Calculated properties

crystal	system	theory	remark	solute–vacancy binding energy for an adjacent W vacancy (positive = attraction) [eV]
Ta substituted at the W position in non-crystalline W4N	mean of the per-site values	r2SCAN	not checked against measurements; a learned potential made the glass; only 2 sites gave a value; sites were chosen for an easy hop of the host's atom	0.20